La6O12Sn in #148, neutral O interstitial, 38-atom cell by DFT (PBEsol) → largest host-atom relaxation distance 0.232 Å
NbS2Se2W in #156, neutral W interstitial, 48-atom cell by r2SCAN+rVV10 → largest host-atom relaxation distance 1.012 Å
CHfInNb in #164, neutral Nb interstitial, 32-atom cell by r2SCAN meta-GGA → largest host-atom relaxation distance 1.841 Å
ordered LaCoGe0.5Si0.5 in #99, neutral Ge interstitial, 24-atom cell by DFT (PBEsol) → largest host-atom relaxation distance 0.982 Å
NaAlAsO4F in C2/c, neutral F vacancy, 32-atom cell by r2SCAN meta-GGA → largest host-atom relaxation distance 0.049 Å
ScZr7 in #71, neutral O at an interstitial site, 24-atom cell by r2SCAN meta-GGA → largest host-atom relaxation distance 0.196 Å
PtS4Sn in #164, neutral H at an interstitial site, 36-atom cell by r2SCAN+D3(BJ) → largest host-atom relaxation distance 0.113 Å
La2NiN2 in I4/mmm, neutral Ni-on-N antisite, 25-atom cell by r2SCAN meta-GGA → largest host-atom relaxation distance 0.183 Å
Cs2F6KTi in #225, neutral Cu at an interstitial site, 30-atom cell by DFT (PBEsol) → largest host-atom relaxation distance 2.312 Å
Ca2GaZn7 in #115, neutral Ga interstitial, 30-atom cell by r2SCAN meta-GGA → largest host-atom relaxation distance 2.043 Å
Cu3O4Sr in #223, neutral F at an interstitial site, 32-atom cell by r2SCAN meta-GGA → largest host-atom relaxation distance 0.411 Å
Gd3AlO6 in Cmc21, neutral Cu interstitial, 40-atom cell by DFT (PBEsol) → largest host-atom relaxation distance 0.254 Å
Mg2STe in R3m, neutral Cu interstitial, 64-atom cell by r2SCAN meta-GGA → largest host-atom relaxation distance 0.103 Å
MnPt2Zr in #123, neutral C at an interstitial site, 32-atom cell by r2SCAN meta-GGA → largest host-atom relaxation distance 0.170 Å
BaGeMg in #198, neutral Mg interstitial, 24-atom cell by r2SCAN meta-GGA → largest host-atom relaxation distance 1.035 Å
RbO8 in P4/mmm, neutral Rb interstitial, 36-atom cell by r2SCAN+D3(BJ) → largest host-atom relaxation distance 0.141 Å
Sr2PdGa3 in P-6m2, neutral H interstitial, 24-atom cell by r2SCAN meta-GGA → largest host-atom relaxation distance 0.101 Å
YZnAsO in R-3m, neutral O interstitial, 32-atom cell by r2SCAN meta-GGA → largest host-atom relaxation distance 0.705 Å
AuGa6Ru5 in #71, neutral antisite Au on the Ru sublattice (site 2 of 3), 24-atom cell by r2SCAN meta-GGA → largest host-atom relaxation distance 0.145 Å
AlIn2Sc5 in #139, neutral Sc interstitial, 32-atom cell by r2SCAN meta-GGA → largest host-atom relaxation distance 3.039 Å
ordered Sn0.125Ge0.75Si0.125 in #8, neutral vacancy on the Si sublattice (next to 4 Ge), 48-atom cell by r2SCAN meta-GGA → largest host-atom relaxation distance 1.949 Å
ordered In0.125Ga0.625Al0.25N in #111, neutral In interstitial, 32-atom cell by r2SCAN meta-GGA (remark: doubtful: a label or description may not fit the structure that was computed) → largest host-atom relaxation distance 1.827 Å
BiIn2Pd8 in #123, neutral In interstitial, 33-atom cell by r2SCAN meta-GGA → largest host-atom relaxation distance 0.278 Å
As4Rh6Sr in #187, neutral C at an interstitial site, 33-atom cell by r2SCAN meta-GGA → largest host-atom relaxation distance 0.343 Å
PPd8Si2 in #2, neutral C at an interstitial site, 33-atom cell by r2SCAN meta-GGA → largest host-atom relaxation distance 0.540 Å
AsPd2SiSr in #107, neutral Pd interstitial, 25-atom cell by r2SCAN meta-GGA → largest host-atom relaxation distance 0.429 Å
Co2Pd3 in #166, neutral vacancy on the Co sublattice, 35-atom cell by r2SCAN meta-GGA (remark: doubtful: the cells may differ in a second way, such as a distortion that only some of them made, so their differences needn't come from the stated change) → largest host-atom relaxation distance 0.184 Å
Sc6RuP2 in P31m, neutral H interstitial, 27-atom cell by r2SCAN meta-GGA → largest host-atom relaxation distance 0.426 Å
AuLaS2 in #57, neutral Cu at an interstitial site, 32-atom cell by r2SCAN meta-GGA → largest host-atom relaxation distance 0.242 Å
BaCo2Ga9 in #191, neutral N at an interstitial site, 24-atom cell by r2SCAN meta-GGA → largest host-atom relaxation distance 0.144 Å
CoGa10NiSc2 in #123, neutral C at an interstitial site, 28-atom cell by r2SCAN meta-GGA → largest host-atom relaxation distance 0.114 Å
Ge3In2N8Zn3 in #35, neutral Ge interstitial, 32-atom cell by r2SCAN meta-GGA → largest host-atom relaxation distance 1.921 Å